Simulation summary

- triclinic Ba₃Si₂B₆O₁₆(011) (No. 2), O termination above BO₂: r2SCAN surface energy 0.7 J/m2
- orthorhombic CuNi₂Ti(010) (No. 59), a half-occupied layer of Ni termination above TiCu: r2SCAN tensile surface stress averaged over directions 1.8 N/m
- low quartz (silicon(IV) oxide), C-Na pair (C_O–Naᵢ): HSE06 (remark: C_O–Na_i(+2) may not be converged; C_O–Na_i(+1) is lower with its parts further apart) transition level above valence band (+2/+1) 1.48 eV, transition level below conduction band (+2/+1) 6.30 eV
- PtGeTe4 (C2/m): r²SCAN+rVV10 layer thickness between outermost nuclei 3.20 Å, layer spacing in the crystal 5.57 Å, shortest contact between layers 3.32 Å
- InGeSe (R-3m), Se vacancy, in the growth that favours it most: r²SCAN+rVV10 with HSE06 band edges formation energy with Fermi level at valence band top (charge +2) 1.95 eV, formation energy with Fermi level at valence band top (charge +1) 1.67 eV, formation energy with Fermi level at valence band top (charge 0) 1.29 eV, formation energy with Fermi level at valence band top (charge -1) 2.02 eV, formation energy with Fermi level at valence band top (charge -2) 3.03 eV
- WC-type NbN (P-6m2), dilute C solute on N's site: r2SCAN (remark: with a chemical potential of -2.17 eV for the replaced atom) heat of solution from its element -0.27 eV
- orthorhombic Ti₃Ba₄O₁₀ (No. 42): r²SCAN with HSE06 band edges (remark: only lower bounds) p type limit above valence band 1.12 eV, n type limit below conduction band -0.78 eV
- rhombohedral germanium(II) telluride, As-on-Te substitution (As_Te): DD-RSH-CAM transition level above valence band (0/-1) 0.00 eV, transition level below conduction band (0/-1) 0.56 eV
- LaMgRh (Pnma), (001) surface, ending in La over Rh: r2SCAN tensile surface stress averaged over directions 1.1 N/m
- triclinic YPSe₃S (No. 2), Br-on-Se substitution (Br_Se), 2i position, fractional coordinates 0.43, 0.26, 0.38: r²SCAN+rVV10 with HSE06 band edges zero phonon line (hole capture at charge 0) 1.18 eV, relaxation energy (hole capture at charge 0) 0.64 eV, mean phonon energy (hole capture at charge 0) 17 meV, lower bound on the Huang Rhys factor (hole capture at charge 0) 36.4, classical barrier to nonradiative capture (hole capture at charge 0) 0.12 eV, emission peak if radiative (hole capture at charge 0) 0.54 eV
- monoclinic stannous hydrogen phosphate (No. 14), vacancy on the H sublattice (V_H): r²SCAN+rVV10 with HSE06 band edges (remark: further charges may be stable) zero phonon line (electron capture at charge 0) 3.29 eV, relaxation energy (electron capture at charge 0) 1.57 eV, mean phonon energy (electron capture at charge 0) 75 meV, classical barrier to nonradiative capture (electron capture at charge 0) 0.47 eV, emission peak if radiative (electron capture at charge 0) 1.72 eV, emission width at 300 K (electron capture at charge 0) 0.85 eV
- monoclinic MgCaGe₂O₆(001) (No. 15), 2 O termination above O: r2SCAN surface energy 1.2 J/m2